AuCuIn2O4 in P-6m2 (at 4 GPa) was studied in DFT (LDA) (remark: doubtful: the gap is so narrow that the bands may be crossed or inverted), where its computed electronic band gap equals 0.14 eV.

Within MS0, AgAl3As2Se2 in P-4m2 is found to have an average electron effective mass of 0.17 m₀.